According to r2SCAN+rVV10, the (100) orthorhombic MgB₁₂C₂ surface has a VBM depth below vacuum (semi-local functional) of 5.17 eV and an E_vac − E_CBM (semilocal DFT) of 2.79 eV.

According to r2SCAN meta-GGA, Sn₄Y₃ (Cmcm, #63) has an E_f of -0.75 eV/atom.